Computed values

r2SCAN run on chalcopyrite BeGeAs2, (110) facet, t_film = 11.4 Å finished: ionization potential = 5.25 eV
rev-vdW-DF2 run on cubic BaZrO3 (Pm-3m), yttrium-on-barium substitution (Y_{Ba}), on 1 of 8 sublattice sites (remark: doubtful: it includes the strain energy of another functional's geometry) finished: substitution energy E_sub = 1.60 eV